First-principles data

PBEsol gives Cs2WO4 [I-42m] an electron effective mass m* of 0.61 mₑ.
MS0 predicts that BeSiP2 [I-42d] has a V/N of 16.6 Å³/atom.
PBEsol predicts that Ba2AgAu4As3 [P-4m2] has a near-Fermi-level density of states (DOS, window half-width ≈ 0.2 eV) of 0.302 states/eV per atom.
PBEsol gives Ti6AgGe [P-6m2] a lowest optical phonon frequency at Γ (imaginary shown as negative) of 114.3 1/cm.
PBEsol predicts that BaPbS2 [Pm] has a formation energy from the elements of -1.35 eV atom⁻¹.
PBEsol+DMFT gives WV2C2Si [P63/mmc] a calculated E_g of 0.00 eV.
PBEsol0+SOC predicts that Ga5P2As2Sb [R3m] has a V/N of 22.3 Å³/atom.
HSE12s predicts that HfMo2N [P4/nmm] has a calculated E_g of 0.00 eV.